Simulation summary

[r2SCAN meta-GGA] amorphous gallium zinc oxide with an atomic Ga:Zn ratio of 1:2, Zn atom (bonded to 3 O; 3.67 Å from the defect) at an O vacancy holding one H (charge +1; as H on metal; the missing O was bonded to 3 Ga; nearest metals Ga at 1.8 Å, Ga at 1.9 Å, Ga at 2.5 Å, Zn at 3.4 Å and Zn at 3.6 Å) (remark: not checked against measurements; a learned potential made the glass; includes a lasting rearrangement of the glass; without the cell's charged background, about 0.2 eV higher per unit of positive charge; with the core hole its sign may differ): initial-state Zn 1s binding-energy shift (relative to its element's mean in the defect-free film) = 0.79 eV, initial-state Zn 1s binding-energy shift (relative to the same atom without the defect) = -0.14 eV
[r2SCAN meta-GGA] amorphous In-Zn oxide (In:Zn = 1:2), Zn atom (bonded to 4 O; 2.80 Å from the defect) at an O vacancy (charge +2; the missing O was bonded to 2 In and 2 Zn; nearest metals Zn at 2.1 Å, Zn at 2.3 Å, In at 2.4 Å, In at 2.4 Å and Zn at 2.8 Å) (remark: not checked against measurements; a learned potential made the glass; includes a lasting rearrangement of the glass; without the cell's charged background, about 0.2 eV higher per unit of positive charge; with the core hole its sign may differ): initial-state Zn 1s binding-energy shift (relative to its element's mean in the defect-free film) = 0.23 eV, initial-state Zn 1s binding-energy shift (relative to the same atom without the defect) = 0.49 eV
[r2SCAN meta-GGA] amorphous In-Ga-Zn oxide (In:Ga:Zn = 5:1:6), Zn atom (bonded to 4 O; 3.40 Å from the defect) at interstitial H (charge +1; as a hydroxyl; nearest metals In at 2.4 Å, Zn at 2.5 Å, In at 2.6 Å, In at 2.7 Å and In at 3.0 Å) (remark: not checked against measurements; a learned potential made the glass; without the cell's charged background, about 0.2 eV higher per unit of positive charge; with the core hole its sign may differ): initial-state Zn 1s binding-energy shift (relative to its element's mean in the defect-free film) = -0.12 eV, initial-state Zn 1s binding-energy shift (relative to the same atom without the defect) = 0.07 eV
[r2SCAN meta-GGA] amorphous InGaZnO_x (In/Ga/Zn molar ratio 1/3/6), Zn atom (neighbours O at 1.89, 2.00 and 2.02 Å; H at 1.65 Å; nearest metal Zn at 2.90 Å; 1.65 Å from the defect) at an O vacancy holding one H (charge +1; as H on metal; the missing O was bonded to 1 In, 1 Ga and 2 Zn; nearest metals Zn at 1.9 Å, Zn at 2.0 Å, Ga at 2.4 Å, In at 2.4 Å and Zn at 2.9 Å) (remark: not checked against measurements; a learned potential made the glass; without the cell's charged background, about 0.2 eV higher per unit of positive charge; with the core hole its sign may differ): initial-state Zn 1s binding-energy shift (relative to its element's mean in the defect-free film) = 0.84 eV, initial-state Zn 1s binding-energy shift (relative to the same atom without the defect) = 0.89 eV
[r2SCAN meta-GGA] amorphous Ga-Zn oxide (Ga:Zn = 1:5), Zn atom (bonded to 3 O; to 4 O without the defect; 2.77 Å from the defect) at an O vacancy holding one H (charge +1; as H on metal; the missing O was bonded to 5 Zn; nearest metals Zn at 2.1 Å, Zn at 2.1 Å, Zn at 2.4 Å, Zn at 2.4 Å and Zn at 2.8 Å) (remark: not checked against measurements; a learned potential made the glass; without the cell's charged background, about 0.2 eV higher per unit of positive charge; with the core hole its sign may differ): initial-state Zn 1s binding-energy shift (relative to its element's mean in the defect-free film) = 0.99 eV, initial-state Zn 1s binding-energy shift (relative to the same atom without the defect) = 0.46 eV
[r2SCAN meta-GGA] amorphous InGaZnO_x (In/Ga/Zn molar ratio 2/1/2), Zn atom (bonded to 5 O; to 4 O without the defect; 2.50 Å from the defect) at interstitial H (charge -1; as a hydroxyl; nearest metals Zn at 2.5 Å, In at 2.7 Å, In at 2.8 Å, In at 3.0 Å and Zn at 3.1 Å) (remark: not checked against measurements; a learned potential made the glass; metals trap two of the electrons, and in HSE06 such forms are almost never as stable as charge +1; includes a lasting rearrangement of the glass; without the cell's charged background, about 0.2 eV higher per unit of positive charge; with the core hole its sign may differ): initial-state Zn 1s binding-energy shift (relative to its element's mean in the defect-free film) = -0.32 eV, initial-state Zn 1s binding-energy shift (relative to the same atom without the defect) = -0.68 eV
[r2SCAN meta-GGA] amorphous indium zinc oxide with an atomic In:Zn ratio of 1:5, Zn atom (with a share of the trapped electrons; neighbours O at 1.93, 1.98 and 2.07 Å; nearest metal Zn at 2.43 Å; 1.5 Å from the defect) at an O vacancy (charge 0; the missing O was bonded to 1 In and 3 Zn; nearest metals Zn at 1.3 Å, Zn at 1.5 Å, Zn at 2.1 Å, In at 2.6 Å and In at 3.4 Å) (remark: not checked against measurements; a learned potential made the glass; includes a lasting rearrangement of the glass; with the core hole its sign may differ): initial-state Zn 1s binding-energy shift (relative to its element's mean in the defect-free film) = 0.50 eV, initial-state Zn 1s binding-energy shift (relative to the same atom without the defect) = 0.74 eV
[r2SCAN meta-GGA] amorphous indium zinc oxide with an atomic In:Zn ratio of 1:3, Zn atom (bonded to 4 O; 2.47 Å from the defect) at interstitial H (charge +1; as a hydroxyl; nearest metals Zn at 2.4 Å, Zn at 2.5 Å, Zn at 2.7 Å, In at 2.8 Å and Zn at 3.0 Å) (remark: not checked against measurements; a learned potential made the glass; without the cell's charged background, about 0.2 eV higher per unit of positive charge; with the core hole its sign may differ): initial-state Zn 1s binding-energy shift (relative to its element's mean in the defect-free film) = 0.29 eV, initial-state Zn 1s binding-energy shift (relative to the same atom without the defect) = 0.36 eV
[r2SCAN meta-GGA] amorphous indium zinc oxide with an atomic In:Zn ratio of 1:1, Zn atom (bonded to 4 O; 3.29 Å from the defect) (the higher in shift of 2 such) at an O vacancy with one H 2.0 Å away (charge -1; as H on metal; the missing O was bonded to 1 In and 3 Zn; the metals nearest to the vacant site are In at 1.6 Å, Zn at 1.9 Å, Zn at 2.1 Å, Zn at 2.6 Å and Zn at 3.3 Å) (remark: not checked against measurements; a learned potential made the glass; it may ionize in a larger cell; metals trap two of the electrons, and in HSE06 such forms are almost never as stable as charge +1; without the cell's charged background, about 0.2 eV higher per unit of positive charge; with the core hole its sign may differ): initial-state Zn 1s binding-energy shift (relative to its element's mean in the defect-free film) = 0.29 eV, initial-state Zn 1s binding-energy shift (relative to the same atom without the defect) = -0.01 eV
[r2SCAN meta-GGA] amorphous indium zinc oxide with an atomic In:Zn ratio of 2:1, Zn atom (bonded to 4 O; 3.72 Å from the defect) at an O vacancy with one H 3.7 Å away (charge -1; as H on metal; the missing O was bonded to 1 In and 2 Zn; the metals nearest to the vacant site are Zn at 1.7 Å, In at 1.8 Å, Zn at 1.8 Å, Zn at 3.0 Å and In at 3.4 Å) (remark: not checked against measurements; a learned potential made the glass; it may ionize in a larger cell; metals trap two of the electrons, and in HSE06 such forms are almost never as stable as charge +1; without the cell's charged background, about 0.2 eV higher per unit of positive charge; with the core hole its sign may differ): initial-state Zn 1s binding-energy shift (relative to its element's mean in the defect-free film) = 0.11 eV, initial-state Zn 1s binding-energy shift (relative to the same atom without the defect) = 0.12 eV
[r2SCAN meta-GGA] amorphous InGaZnO_x (In/Ga/Zn molar ratio 1/3/2), Zn atom (bonded to 3 O; 3.31 Å from the defect) at an O vacancy holding one H (charge +1; as H on metal; the missing O was bonded to 2 In, 1 Ga and 1 Zn; nearest metals In at 2.0 Å, Zn at 2.1 Å, In at 2.4 Å, Ga at 3.0 Å and Ga at 3.3 Å) (remark: not checked against measurements; a learned potential made the glass; without the cell's charged background, about 0.2 eV higher per unit of positive charge; with the core hole its sign may differ): initial-state Zn 1s binding-energy shift (relative to its element's mean in the defect-free film) = 0.78 eV, initial-state Zn 1s binding-energy shift (relative to the same atom without the defect) = 0.02 eV
[r2SCAN meta-GGA] amorphous InGaZnO_x (In/Ga/Zn molar ratio 1/1/4), Zn atom (bonded to 5 O; to 4 O without the defect; 2.73 Å from the defect) at interstitial H (charge -1; as a hydroxyl; nearest metals Zn at 2.5 Å, Zn at 2.5 Å, In at 2.7 Å, Zn at 2.7 Å and Zn at 2.8 Å) (remark: not checked against measurements; a learned potential made the glass; metals trap two of the electrons, and in HSE06 such forms are almost never as stable as charge +1; includes a lasting rearrangement of the glass; without the cell's charged background, about 0.2 eV higher per unit of positive charge; with the core hole its sign may differ): initial-state Zn 1s binding-energy shift (relative to its element's mean in the defect-free film) = -0.51 eV, initial-state Zn 1s binding-energy shift (relative to the same atom without the defect) = -0.80 eV
[r2SCAN meta-GGA] amorphous gallium zinc oxide with an atomic Ga:Zn ratio of 1:1, Zn atom (bonded to 4 O; 3.48 Å from the defect) at interstitial H (charge -1; as a hydroxyl; nearest metals Ga at 2.5 Å, Zn at 2.6 Å, Zn at 2.8 Å, Zn at 2.8 Å and Ga at 3.1 Å) (remark: not checked against measurements; a learned potential made the glass; metals trap two of the electrons; includes a lasting rearrangement of the glass; without the cell's charged background, about 0.2 eV higher per unit of positive charge; with the core hole its sign may differ): initial-state Zn 1s binding-energy shift (relative to its element's mean in the defect-free film) = 0.72 eV, initial-state Zn 1s binding-energy shift (relative to the same atom without the defect) = 0.42 eV
[r2SCAN meta-GGA] amorphous gallium zinc oxide with an atomic Ga:Zn ratio of 5:1, Zn atom (bonded to 4 O; 2.52 Å from the defect) at interstitial H (charge +1; as a hydroxyl; nearest metals Ga at 2.4 Å, Zn at 2.5 Å, Ga at 3.0 Å, Ga at 3.1 Å and Ga at 3.2 Å) (remark: not checked against measurements; a learned potential made the glass; without the cell's charged background, about 0.2 eV higher per unit of positive charge; with the core hole its sign may differ): initial-state Zn 1s binding-energy shift (relative to its element's mean in the defect-free film) = -0.03 eV, initial-state Zn 1s binding-energy shift (relative to the same atom without the defect) = 0.28 eV
[r2SCAN meta-GGA] amorphous gallium zinc oxide with an atomic Ga:Zn ratio of 2:1, Zn atom (with a share of the trapped electrons; neighbours O at 1.99, 2.06 and 2.12 Å; nearest metal Zn at 2.38 Å; 4.31 Å from the defect) at interstitial H (charge -1; as a hydroxyl; nearest metals Ga at 2.4 Å, Zn at 2.6 Å, Zn at 2.7 Å, Zn at 3.1 Å and Ga at 3.2 Å) (remark: not checked against measurements; a learned potential made the glass; metals trap two of the electrons; without the cell's charged background, about 0.2 eV higher per unit of positive charge; with the core hole its sign may differ): initial-state Zn 1s binding-energy shift (relative to its element's mean in the defect-free film) = 0.30 eV, initial-state Zn 1s binding-energy shift (relative to the same atom without the defect) = 0.07 eV
[r2SCAN meta-GGA] amorphous phase of InGaZnO4 (270 K/ps quench), Zn atom (neighbours O at 1.90, 2.00 and 2.04 Å; H at 1.66 Å; nearest metal Ga at 2.80 Å; 1.66 Å from the defect) at an O vacancy with one H 3.5 Å away (charge -1; as H on metal; the missing O was bonded to 1 In and 3 Zn; the metals nearest to the vacant site are In at 1.6 Å, In at 1.8 Å, Zn at 2.0 Å, Zn at 3.6 Å and In at 3.9 Å) (remark: not checked against measurements; a learned potential made the glass; metals trap two of the electrons, and in HSE06 such forms are almost never as stable as charge +1; includes a lasting rearrangement of the glass; without the cell's charged background, about 0.2 eV higher per unit of positive charge; with the core hole its sign may differ): initial-state Zn 1s binding-energy shift (relative to its element's mean in the defect-free film) = 0.79 eV, initial-state Zn 1s binding-energy shift (relative to the same atom without the defect) = 0.54 eV
[r2SCAN meta-GGA] amorphous InGaZnO_x (In/Ga/Zn molar ratio 1/4/1), Zn atom (bonded to 4 O; 3.06 Å from the defect) at interstitial H (charge +1; as a hydroxyl; nearest metals Ga at 2.4 Å, Ga at 2.4 Å, Zn at 2.4 Å, Ga at 2.8 Å and Zn at 3.1 Å) (remark: not checked against measurements; a learned potential made the glass; without the cell's charged background, about 0.2 eV higher per unit of positive charge; with the core hole its sign may differ): initial-state Zn 1s binding-energy shift (relative to its element's mean in the defect-free film) = 0.12 eV, initial-state Zn 1s binding-energy shift (relative to the same atom without the defect) = 0.07 eV
[r2SCAN meta-GGA] amorphous In-Ga-Zn oxide (In:Ga:Zn = 3:1:1), Zn atom (neighbours O at 1.98, 2.02, 2.08, 2.14 and 2.17 Å; nearest metal In at 2.89 Å), defect-free, quenched sample 7 (remark: not checked against measurements; a learned potential made the glass): initial-state Zn 1s binding-energy shift (relative to its element's mean in the defect-free film) = 0.03 eV
[r2SCAN meta-GGA] amorphous InGaZnO_x (In/Ga/Zn molar ratio 1/2/1), Zn atom (bonded to 5 O; 3.04 Å from the defect) at an O vacancy holding one H (charge +1; as H on metal; the missing O was bonded to 1 In, 1 Ga and 1 Zn; nearest metals Ga at 1.8 Å, Zn at 2.3 Å, In at 2.6 Å, Ga at 3.2 Å and Zn at 3.3 Å) (remark: not checked against measurements; a learned potential made the glass; without the cell's charged background, about 0.2 eV higher per unit of positive charge; with the core hole its sign may differ): initial-state Zn 1s binding-energy shift (relative to its element's mean in the defect-free film) = 0.40 eV, initial-state Zn 1s binding-energy shift (relative to the same atom without the defect) = -0.32 eV
[r2SCAN meta-GGA] amorphous InGaZnO_x (In/Ga/Zn molar ratio 2/3/1), Zn atom (bonded to 4 O; 2.87 Å from the defect) at interstitial H (charge -1; as H on metal; nearest metals Ga at 1.7 Å, In at 2.2 Å, Ga at 2.8 Å, Zn at 2.9 Å and In at 3.0 Å) (remark: not checked against measurements; a learned potential made the glass; usually not the lowest form at this charge; includes a lasting rearrangement of the glass; without the cell's charged background, about 0.2 eV higher per unit of positive charge; with the core hole its sign may differ): initial-state Zn 1s binding-energy shift (relative to its element's mean in the defect-free film) = -0.43 eV, initial-state Zn 1s binding-energy shift (relative to the same atom without the defect) = 0.00 eV